With DFT (r2SCAN), we obtain for cubic Li3Tl (Fm-3m) a magnetization M of 0.00 Bohr magnetons per atom.
Calculations on tetragonal Ni6InTe2 (I4mm) with DFT (r2SCAN) (remark: the magnetic order is undecided) yield a magnetization M of 0.00 Bohr magnetons per atom.
With DFT (r2SCAN), we obtain for tetragonal Li2CaZn4 (I4/mmm) a magnetization M of 0.00 Bohr magnetons per atom.
Calculations on Th2Si (I4/mcm) with DFT (r2SCAN) yield a magnetization M of 0.00 Bohr magnetons per atom.
Calculations on orthorhombic CaAuGa (Pnma) with DFT (r2SCAN) yield a magnetization M of 0.00 Bohr magnetons per atom.
Calculations on L12 Cu3Au with DFT (r2SCAN) yield a magnetization M of 0.00 Bohr magnetons per atom.
With r2SCAN+rVV10, we obtain for orthorhombic V6Cr5Co (Immm) a magnetization M of 0.17 Bohr magnetons per atom.
With DFT (r2SCAN), we obtain for rhombohedral ordered CdSe0.2S0.8 (R3m) a magnetization M of 0.00 Bohr magnetons per atom.